{"compound": "an O vacancy with added S near the interface of amorphous HfO2 on amorphous InGa3Zn2O8", "system": "0.7 Å into the amorphous InGa3Zn2O8 from interface 1", "method": "HSE06", "remark": "one site in one model; shallow levels aren't counted; includes a wider rearrangement of the stack; a more oxidized form may be more stable", "stable defect charge at EF − EV = 0, with EV that of a-InGa3Zn2O8 [e]": 6}